Computed values

monoclinic La4SbAs2Te (space group P2/m, No. 10), Br-for-Te substitution, 1 out of 4
functional: HSE
density of electronic states g(E) within roughly 0.4 eV on either side of the Fermi level: 0.283 states/eV per atom

trigonal HfSnS2Te2 (space group P3m1, No. 156), As-for-Te substitution (site 4 of 4), 1 out of 12
functional: r2SCAN+D3(BJ)
density of electronic states g(E) within roughly 0.4 eV on either side of the Fermi level: 0.262 states/eV per atom

CsCl-type IrAl
functional: r²SCAN
remark: doubtful
density of electronic states g(E) within roughly 0.4 eV on either side of the Fermi level: 0.281 states/eV per atom

hexagonal Pt2B (space group P6_3/mmc, No. 194), Ti-for-Pt substitution, 1 out of 16
functional: MS0
density of electronic states g(E) within roughly 0.4 eV on either side of the Fermi level: 0.500 states/eV per atom

Nb5Si3 (space group P63/mcm)
functional: r²SCAN
density of electronic states g(E) within roughly 0.4 eV on either side of the Fermi level: 0.655 states/eV per atom

rhombohedral Ni3Sn4 (space group R-3m, No. 166), neutral Ni vacancy (next to 2 Ni and 6 Sn), supercell of 28 atoms
functional: HSE
density of electronic states g(E) within roughly 0.4 eV on either side of the Fermi level: 0.311 states/eV per atom

tetragonal CuInSn2 (space group P4/mmm, No. 123)
functional: MGGAC
density of electronic states g(E) within roughly 0.4 eV on either side of the Fermi level: 0.404 states/eV per atom

CrB-type ScSi
functional: WC
density of electronic states g(E) within roughly 0.4 eV on either side of the Fermi level: 0.536 states/eV per atom

hexagonal Mo5Ge3C (space group P6_3/mcm, No. 193), neutral Ge vacancy, supercell of 36 atoms
functional: TM
density of electronic states g(E) within roughly 0.4 eV on either side of the Fermi level: 0.784 states/eV per atom

tetragonal La2TiIr4Ge3 (space group P-4m2, No. 115), neutral Ge vacancy (4-fold site), supercell of 30 atoms
functional: GGA-PBEsol
remark: doubtful: the average over energy may be far from the value at the Fermi level itself, and can even change the other way
density of electronic states g(E) within roughly 0.4 eV on either side of the Fermi level: 0.613 states/eV per atom

tetragonal TiMnAl2 (space group P4/mmm, No. 123), Cu-for-Mn substitution, 1 out of 8
functional: GGA-PBEsol
density of electronic states g(E) within roughly 0.4 eV on either side of the Fermi level: 0.750 states/eV per atom
spin polarization near the Fermi level: -20.94 %
total spin moment m_s of the cell: 16.62 μ_B
largest atomic spin magnetic moment: 2.352 μ_B

rhombohedral NiSnSb (space group R-3m, No. 166), In-for-Sn substitution, x_In = 25%
functional: OFR2
density of electronic states g(E) within roughly 0.4 eV on either side of the Fermi level: 0.476 states/eV per atom